Computed values

Calculations on an O atom (bonded to 2 In and 2 Zn; 3.47 Å from the defect) at an O vacancy (charge 0; the missing O was bonded to 1 Ga and 2 Zn; nearest metals Ga at 1.4 Å, Zn at 1.8 Å, Ga at 2.9 Å, Zn at 3.1 Å and Ga at 3.8 Å) in amorphous InGaZnO4 of low density (5.53 g/cm³) with LAK on r²SCAN geometries (remark: such values missed their lab check; a learned potential made the glass) yield a ¹⁷O C_Q of -2.85 MHz.